Simulation summary

Q: What does HSE06 hybrid DFT give for Ag2 Na1 S6 Tl3 (C2/m)?
A: The cell volume per atom is 21.6 Å^3/atom.

Task: estimate the DFT (PBEsol) result for the Au1 Fe2 Pd3(110) surface (P4/mmm) (slab thickness = 3.9 Å).
Answer: magnetization M 1.23 μB/atom

Task: estimate the HSEsol result for B2 Ga1 P2 Sb1 (P3m1).
Answer: calculated electronic band gap 0.84 eV

Task: estimate the DFT (PBEsol) result for a neutral vacancy on the Ti sublattice in Mo1 Ru1 Ti2 (P4/mmm) (calculated in a cell of 32 atoms).
Answer: average DOS within approximately ±0.4 eV of the Fermi level 0.817 states/eV per atom

Q: What does EAM (force field) give for the Co1 Cu2 Ni3(11-20) surface (P3m1) (slab thickness = 3.7 Å)?
A: The surface energy is 2.00 J m⁻².

Q: What does DFT (PBEsol) give for the (110) surface of MgY2Au (P4/mmm) (5.2 Å film)?
A: The average DOS within approximately ±0.2 eV of the Fermi level is 1.240 states/eV per atom.

Task: estimate the PET-OMat-S (machine-learned potential) result for In2 Sn1 Sr1 Zn1 (I4mm).
Answer: single-crystal elastic constant C44 13.48 GPa, Voigt-Reuss-Hill Poisson ratio ν_VRH 0.366, aggregate compressional wave velocity VP 2.943 km s⁻¹, shear sound speed (polycrystalline) 1.354 km s⁻¹ and Debye temperature from elastic constants 150.3 K

Task: estimate the N12-SX result for the beta-SrCN2(11-20) surface (slab thickness = 5.9 Å).
Answer: electron affinity (EA) 1.28 eV